GFN1-xTB (tight binding) predicts that h-boron nitride (-2% (0001) biaxial strain) has an energy relative to the unstrained cell of 26.39 meV/atom and a mean in-plane stress, positive in tension of -24.09 GPa.

PET-OMAD-S (machine-learned potential) gives monoclinic ordered ZnTe<sub>0.75</sub>S<sub>0.25</sub> in Cm (P1-ordered, unlike-pair fraction 46%) an energy of formation of -0.47 eV per atom.

DFT-PBE gives Zn2STe in P-4m2 (-1.5% biaxial strain in the (110) plane) a lowest optical phonon at the zone centre (negative if imaginary) of 66.32 cm⁻¹.

PET-OMAD-S+D3(BJ) (machine-learned potential) gives ScB7N8 in Amm2 (remark: without LO-TO splitting) a top optical phonon of 1557 cm⁻¹.